DFT results

Within r²SCAN, the (11-20) surface of Pt3NiAl5 in P3m1 (8.3 Å film) is found to have an electronic DOS in a window of about ±0.2 eV centered on the Fermi energy of 0.533 states/eV per atom.
Within HISS, a neutral Al antisite on the Ga site (Al$_{\mathrm{Ga}}$) in Fe$_6$Ga$_2$Al in C2/m, No. 12 (27 atoms per supercell) (remark: doubtful: the cells may be in different spin or electronic states, so their differences needn't come from the stated change) is found to have an electronic DOS in a window of about ±0.4 eV centered on the Fermi energy of 0.208 states/eV per atom, a spin polarization ratio near the Fermi energy of -8.01 %, a total magnetization of the cell of 48.4 μB and a largest local spin magnetic moment μ$_{spin}$ of 2.944 μB.
Within HISS, RhPd5 in Cmmm is found to have a calculated band gap E$_g$ of 0.00 eV.
a Nb$_2$Co$_3$Ag(010) slab in Ama2, No. 40 (8.3-Å-thick slab) was studied in PBEsol, where its electronic DOS in a window of about ±0.2 eV centered on the Fermi energy equals 1.264 states/eV per atom.
Within WC, NiCu in C2/m, No. 12 is found to have a magnetic moment per atom of 0.09 μ_B/atom.
a Mg$_2$Au$_2$Ag$_3$(100) slab in C2/m, No. 12 (4.4-Å-thick slab) was studied in PBEsol, where its specific surface energy equals 1.20 J/m^2.
NiAg$_8$ in I4/mmm, No. 139 was studied in r²SCAN, where its volume equals 16.5 Å³ per atom.
Within HSEsol, an YbTl$_3$(111) slab in Pm$\bar{3}$m, No. 221 (8.2-Å-thick slab) (remark: doubtful: it includes the strain energy of another functional's geometry) is found to have a specific surface energy of 0.58 J/m^2.
Within r²SCAN, a neutral Ga-on-Y antisite in Y3GaO in Pm-3m (40-atom cell) is found to have an average outward movement of the atoms coordinating the defect site of 0.088 Å and a largest atomic shift in the host crystal of 0.174 Å.
Within PBEsol, a TlMnCl$_3$(010) slab in Pnma, No. 62 (3.8-Å-thick slab) is found to have a specific surface energy of 0.12 J/m^2.
Within PBEsol, Lu substituting for Sc in ScRh4 in C2/m (1 in 6) is found to have an electronic DOS in a window of about ±0.4 eV centered on the Fermi energy of 1.051 states/eV per atom.
A Pb substitutional on Tl (Pb$_{\mathrm{Tl}}$) (site 1 of 2) in NaTl$_2$BiI$_6$ in R3, No. 146 (with 25% lead) was studied in r²SCAN, where its a-axis lattice constant equals 8.510 Å, its unit-cell edge length c equals 21.19 Å, its ⟨d⟩ from the doped site to its 6 NNs equals 3.274 Å and its change in cell volume per atom equals -0.045 %.